At the BEEF-vdW level, rhombohedral Sn2AuSb(11-20) (R3m) (film thickness 6.2 Å) (remark: doubtful) shows a DOS near EF (about ±0.2 eV) of 0.422 states/eV per atom. At the DFT (LDA) level, hexagonal Zn2AgY3Mg3 (P-62m) shows a DOS near EF (about ±0.2 eV) of 0.937 states/eV per atom. According to DFT (r2SCAN), the (110) surface of Hf4CoAg (P4/mmm) (4.5 Å film) has a DOS near EF (about ±0.2 eV) of 0.910 states/eV per atom, a spin polarization near the Fermi level of 20.96 % and a largest single-site spin moment (m_max) of 0.964 μ_B. According to DFT (r2SCAN), the (001) surface of SrAuSn2 (Cmcm) (9.3 Å film) has a DOS near EF (about ±0.2 eV) of 0.432 states/eV per atom. According to AM05, tetragonal ZnSc2Mg(110) (P4mm) (film thickness 8.9 Å) has a DOS near EF (about ±0.2 eV) of 1.152 states/eV per atom. According to DFT-PBEsol, cubic rhenium ditelluride(001) (Pa-3) (film thickness 9.8 Å) has a DOS near EF (about ±0.2 eV) of 0.561 states/eV per atom. At the vdW-DF-cx level, the (11-20) surface of AuCu5Sn6 (R-3) (10.8 Å film) shows a DOS near EF (about ±0.2 eV) of 0.439 states/eV per atom. At the DFT (r2SCAN) level, a 2D form of monoclinic W4NbS8Se2 (Cm) (2L) shows a DOS near EF (about ±0.2 eV) of 0.242 states/eV per atom. At the DFT (r2SCAN) level, the (110) surface of Rh3Cu4 (I4/mmm) (7.5 Å film) shows a DOS near EF (about ±0.2 eV) of 1.283 states/eV per atom. At the DFT-PBEsol level, a (10-10) surface slab of SnTi6Sb2 (around 12 Å in thickness, indices relative to the ordered structure's axes, outermost Ti exchanged for Zr) (remark: doubtful: the cells may be in different spin or electronic states, so their differences needn't come from the stated change) shows a DOS near EF (about ±0.2 eV) of 0.872 states/eV per atom. At the DFT (r2SCAN) level, tetragonal AlCu2Co2 (I4/mmm) (remark: doubtful: it relaxed to a cell whose proportions differ from the given one's by over 8%) shows a DOS near EF (about ±0.2 eV) of 0.316 states/eV per atom, a spin polarization near the Fermi level of 0.05 %, an isotropic shear modulus μ (Hill approximation) of 56.96 GPa, a VRH Young's modulus of 152.7 GPa, an elastic constant C11 of 231.5 GPa and an elastic constant C12 of 107.8 GPa. At the DFT-PBEsol level, cubic gadolinium phosphide(110) (Fm-3m) (film thickness 10.0 Å) shows a DOS near EF (about ±0.2 eV) of 0.285 states/eV per atom and a largest single-site spin moment (m_max) of 6.819 μ_B. At the DFT (LDA) level, a (010) film of Ru2PtGa3 (about 13 Å thick ({110} on the underlying cubic axes), with Ir for the outermost Ru) shows a DOS near EF (about ±0.2 eV) of 0.270 states/eV per atom. According to r2SCAN+rVV10, tetragonal Ni3Ir(110) (P4/mmm) (film thickness 9.2 Å) has a DOS near EF (about ±0.2 eV) of 1.206 states/eV per atom, a spin polarization near the Fermi level of -50.55 % and a largest single-site spin moment (m_max) of 1.159 μ_B. According to DFT-PBEsol, anti-CdI2-type CTa2(11-20) (film thickness 4.6 Å) has a DOS near EF (about ±0.2 eV) of 0.765 states/eV per atom. According to hybrid DFT (HSE06), the (001) surface of PdNi2B (Cmcm) (13.3 Å film) has a DOS near EF (about ±0.2 eV) of 0.362 states/eV per atom. At the r2SCAN+SOC level, orthorhombic ZnCuPd3(110) (Cmcm) (film thickness 7.9 Å) (remark: doubtful) shows a DOS near EF (about ±0.2 eV) of 0.402 states/eV per atom. According to DFT-PBEsol, a (001) surface slab of Zn2Cu2Au2Pd (≈12-Å-thick layer, indices in the ordered crystal's lattice basis) (remark: doubtful) has a DOS near EF (about ±0.2 eV) of 0.309 states/eV per atom. At the LDA (VWN) level, PdAg4Sn (C2/m) shows a DOS near EF (about ±0.2 eV) of 0.322 states/eV per atom. According to DFT-PBEsol, the (100) surface of Ag3Sn (Imm2) (4.7 Å film) has a DOS near EF (about ±0.2 eV) of 0.238 states/eV per atom. According to DFT (r2SCAN), rhombohedral Zn2CuBa (R3m) has a DOS near EF (about ±0.2 eV) of 0.550 states/eV per atom and a mean Fermi velocity ⟨vF⟩ of 5.543 10⁵ m/s. According to DFT (LDA), hexagonal zirconium monoxide has a DOS near EF (about ±0.2 eV) of 0.058 states/eV per atom. At the TASK level, hexagonal RhYMg(10-10) (P-62m) (film thickness 12.5 Å) shows a DOS near EF (about ±0.2 eV) of 0.380 states/eV per atom. At the r2SCAN+SOC level, cubic In2La6N(111) (Fm-3m) (film thickness 17.5 Å) shows a DOS near EF (about ±0.2 eV) of 0.964 states/eV per atom.